r²SCAN predicts that the Pd8GaTe2(100) surface in P-1, no. 2 (8.1 Å slab) (remark: doubtful: the cells may differ in a second way, such as a distortion that only some of them made, so their differences needn't come from the stated change) has an electron work function of 4.75 eV.
GGA-PBEsol predicts that the V3Al(110) surface in Fm-3m, no. 225 (8.5 Å slab) has an electron work function of 4.71 eV.
r²SCAN predicts that the (110) surface of Y3Au2Zn in P4/mmm (12.6 Å film) has an electron work function of 3.44 eV.
HSE gives the LaIr2Ge2(100) surface in P4/nmm, no. 129 (4.3 Å slab) an electron work function of 4.02 eV.
HSE gives the (100) surface of AuCu5 in Cmmm (3.7 Å film) an electron work function of 4.69 eV.
r²SCAN predicts that the BaCaGa(101) surface in P4/nmm, no. 129 (17.2 Å slab) has an electron work function of 2.39 eV.
r²SCAN predicts that the TiCoAl2(11-20) surface in R3m, no. 160 (4.3 Å slab) has an electron work function of 3.91 eV.
LDA gives the Mg2Rh2Al(100) surface in P4/mbm, no. 127 (9.4 Å slab) an electron work function of 3.99 eV.
EV93 predicts that the Sc2SbS(100) surface in Pnma, no. 62 (9.9 Å slab) has an electron work function of 3.78 eV.
HISS predicts that a (110) thin film of WRu2Si (about 8 Å thick, orientation given in the ordered crystal's axes, with nickel in place of the outermost ruthenium) has an electron work function of 4.52 eV.
HLE17 gives a (001) thin film of ScZr8 (thickness ≈ 9 Å) an electron work function of 3.79 eV.
r2SCAN+rVV10 predicts that the AgAuPdSn(110) surface in F-43m, no. 216 (18.4 Å slab) has an electron work function of 4.61 eV.
r²SCAN gives the (001) surface of wilkmanite (Ni3Se4) in C2/m (10.5 Å film) an electron work function of 5.40 eV.
PBEsol+SOC gives the MnGaSn(001) surface in I4/mmm, no. 139 (6.1 Å slab) an electron work function of 4.66 eV.
LDA gives the Ti3Cu2(110) surface in I4/mmm, no. 139 (8.7 Å slab) an electron work function of 4.29 eV.
HSE gives a (101) thin film of Fe2Co4CGe2 (approx. thickness: 12 Å, orientation: {111} (parent cubic basis), substitution: Rh for outermost Co) (remark: doubtful) an electron work function of 4.57 eV.